First-principles data

Al₅InSb₆ in P31m (under biaxial strain of -2% in the (0001) plane) was studied in LDA, where its lowest optical phonon frequency at Γ (imaginary shown as negative) equals 39.66 1/cm.
Pd₃Mn in Pm3̄m (fixed Ni₃Mn cell) was studied in GGA-PBE, where its near-Fermi-level density of states (DOS, window half-width ≈ 0.2 eV) equals 0.962 states/eV per atom, its electron spin polarization in an energy window around E_F equals 41.49 % and its largest on-site spin moment equals 3.268 Bohr magnetons. When unstrained Pd3Mn (phase not stated) is measured, the ordered moment is 4 μB (for Mn, neutron diffraction).
WZrS₃Se in P3m1 (P = 6 GPa) was studied in rev-vdW-DF2, where its near-Fermi-level density of states (DOS, window half-width ≈ 0.2 eV) equals 0.278 states/eV per atom.
Within GGA-PBEsol, α-quartz silica in P3₂21 is found to have an electron effective mass of 1.23 mₑ. Measurements on SiO2 (amorphous) find an electron mass of 0.5 m_e (film, tunnelling effective mass, thermally grown thin oxide, Fowler-Nordheim tunnelling).
SnGeO4 in Cmmm (+1.6% uniaxial strain along [100], other dimensions held) was studied in rigid-ion Morse (force field), where its strain energy equals 3.880 meV per atom and its uniaxial stress (+ tensile, − compressive) equals 7.141 GPa.
Within PBE+D3, GaAl₂PAs₂ in I4̄m2 is found to have a cell volume per atom of 22 Å³/atom.
SnGeSi in Pmm2 (-1.5% axial strain in the [001] direction) was studied in r²SCAN, where its calculated VBM–CBM gap equals 0.0 eV.
Within GGA-PBE, strontium carbide (SrC₂) in I4/mmm (fixed CaC₂ cell) is found to have a lowest optical phonon frequency at Γ (imaginary shown as negative) of 238.1 1/cm and a mean electronic dielectric constant ε_∞ of 4.059.